Simulation summary

optB88-vdW//rev-vdW-DF2 run on reaction TaHCp2* → TaH(Cp)* + (Cp)* on Si-terminated TaSi2(10-12) (remark: this method puts whole depositions too far uphill) finished: ΔEr (each adsorbed species calculated separately) = -0.87 eV
r2SCAN run on amorphous InGaZnO4 of low density (4.75 g/cm³), O atom (bonded to 1 In and 2 Ga at 1.83 to 2.16 Å), defect-free, quenched sample 3 (remark: such values missed their lab check; a learned potential made the glass) finished: C_Q (e²qQ/h) of ¹⁷O = 5.93 MHz, EFG tensor asymmetry = 0.37
PBEsol on r²SCAN geometries run on Ta5N6 (space group No. 193), aluminum-for-nitrogen substitution (Al_N) (remark: not checked against measurements) finished: defect formation energy of dissolved Al, chemical potentials set by bulk Al and N2 = 2.95 eV
r²SCAN+rVV10//rev-vdW-DF2 run on Al(Me-amd)Cl2 adsorbed on Al-terminated θ-CuAl2(001), Me-amd: N,N'-dimethylacetamidinate (remark: the same calculation in rev-vdW-DF2 missed its lab check) finished: adsorption energy (negative values indicate binding) = -2.00 eV, formation energy relative to Al(s), CH4(g), NH3(g), HCl(g) and H2(g) = -0.61 eV
PBEsol on rescaled r²SCAN geometries run on wolfram (space group No. 229), freestanding nanowire (growth direction [111], diameter 0.47 nm), 3 atoms/cell, 300 K, I ∥ wire axis (remark: not checked against measurements; functionals differ widely on its moments) finished: ballistic conductance Gb = 6.99 G₀, ballistic conductance per unit cross-sectional area = 3.14 ×10¹⁵ S/m², ballistic conductance per area normalized to the bulk value = 3.29, conductivity relative to bulk at the same constant relaxation time = 2.09
HISS + transition-state theory with a kT/h prefactor run on host-network oxygen near the interface of a-InGaZnO4 covered by a-SiO2 (model 2), 0.5 Å into the amorphous InGaZnO4 from interface 1, total charge +1, reaction: O-H → H on another O, sought towards the channel's middle (remark: one path at one site in one model; an end point may not be fully relaxed; may include a change elsewhere in the stack; the path dips below its start; not checked against measurements) finished: lg(kf/s⁻¹), ZPE-corrected, at 125 °C = 6.9, lg(kf/s⁻¹), ZPE-corrected, at 400 °C = 9.6
ωB97M-V/C-PCM//B3LYP-D4 run on the aqueous cleavage of the Ge-N bond of Ge(OH)3-NH2 (a cluster model of the oxidised surface of a nitride of Ge) by OH⁻, 3 further explicit waters, etchant at 1 mol/L, associative path (remark: this method missed its lab check) finished: complexation free energy at 25 °C (reactant complex minus separated reactants) = -4.6 kJ mol⁻¹, G_rel of the Ge–O bond-forming, H-transfer transition state TS1 (25 °C, zero at separated reactants) = 20.2 kJ mol⁻¹, Gibbs energy change from the separated reactants to the first intermediate (adduct) at 25 °C = -11.6 kJ mol⁻¹, relative free energy of the second transition structure (H transfer) at 25 °C, with the sum of the isolated reactants set to zero = 7.8 kJ mol⁻¹, Gibbs free energy of the second intermediate (adduct) relative to the separated reactants at 25 °C = -6.1 kJ mol⁻¹, G(TS3, H transfer) − G(isolated reactants) at 25 °C = -4.0 kJ mol⁻¹
PBEsol run on Si solute at the Σ5(310)[001] STGB in fcc Cu, A = 0.81 nm² per solute (remark: the same calculation in r2SCAN missed its lab check) finished: impurity segregation energy from substitutional solution in bulk copper, energetically most favourable site (negative if bound) = -0.34 eV
detailed balance with unit sticking on rev-vdW-DF2 run on BI3 adsorbed on the Mo(111) surface (remark: this method missed its lab check on binding energies) finished: log10 k_des (s⁻¹) at 200 °C = -9.8, log10 k_des (s⁻¹) at 300 °C = -5.4, log10 k_des (s⁻¹) at 400 °C = -2.4
r²SCAN-D4/SMD//B3LYP-D4 with no outer waters run on aqueous conversion of [Ce(O2)(H2O)6]²⁺ (distorted dodecahedral, singlet, ligand bound by 2 O) to [Ce(O2)(H2O)5]²⁺ (pentagonal bipyramidal, singlet, ligand bound by 2 O), balanced by liquid water; ligand, in any protonation state: peroxide (remark: not checked against measurements; a structure keeps a stray imaginary mode) finished: standard ΔG at 25 °C = 16.1 kJ mol⁻¹
r²SCAN+rVV10 run on Li/Nb co-substituted wurtzite GaN with cation-site fractions of 8.33% Li and 8.33% Nb, no applied stress, one SQS realization with cell contents Ga40Li4Nb4N48 finished: (Z*11 + Z*22)/2 of N, mean, with axis 3 along c = -2.68 e, mean Z*zz of N (z ∥ c) = -2.87 e
ωB97M-V/SMD//B3LYP-D4 run on the aqueous oxidation of the Si-Si bond of Si(OH)F-Si on an edge of a ten-atom cage cut from silicon and capped with H, as on a (100) face (a cluster model of silicon) by HO2⁻, 3 further explicit waters, etchant at 1 mol/L, multistep oxidation (remark: this method missed its lab check; no saddle was found, so a constrained structure stands in for it) finished: TS1 electronic energy relative to the free reactants (Si-O bond forms) = -48.0 kJ mol⁻¹